- LaAuAs [P3m1], C_{i}^{0} center, cell size N_atoms = 27: DFT (r2SCAN) largest shift of a host atom 0.506 Å
- RhPt2 [I4/mmm], H_{i}^{0} center, cell size N_atoms = 27: r2SCAN+D3(BJ) density of states within about 0.4 eV of the Fermi level 1.465 states/eV per atom
- Sr5Ga2(001) surface [C2/c], 8.1 Å thick film: optB88-vdW work function 2.80 eV
- orthorhombic bismuth metasilicate [Cmc21]: hybrid DFT (HSE06) calculated widest gap near the Fermi level 4.066 eV, calculated gap between filled and empty levels 4.066 eV
- Ca2HgI4 [R-3m]: DFT (LDA) volume 37.2 Å³/atom
- CsMgAgS2 [Cmme]: hybrid DFT (HSE06) lattice constant a 6.278 Å, lattice constant b 14.37 Å, lattice constant c 6.250 Å, density 3.879 g/cm³, mean distance to the nearest neighbour 2.635 Å, mean distance from Mg to its 4 nearest neighbours 2.469 Å
- Ni8ZnSi2 [Immm]: DFT (r2SCAN) calculated band gap 0.00 eV
- Sc6As2Te3Se [C2/m]: hybrid DFT (HSE06) density of states within about 0.4 eV of the Fermi level 0.388 states/eV per atom
- Ta5W4Cu(110) surface [P4/mmm], 6.8 Å thick film: DFT (r2SCAN) mean distance to the nearest neighbour 2.704 Å, distance between the film's outermost nuclei 4.539 Å, shortest distance between two atoms 2.644 Å
- ZrICl [C2/m], 2D slab, 1L: rVV10 formation energy -1.44 eV/atom
- ZrHgS2(100) surface [C2/c], 9.3 Å thick film: BLYP work function 4.46 eV
- MgCdZn2Te4 [I-4], neutral Mg vacancy, 40-atom cell, from the pure elements: r2SCAN+rVV10 (remark: doubtful) formation energy 3.75 eV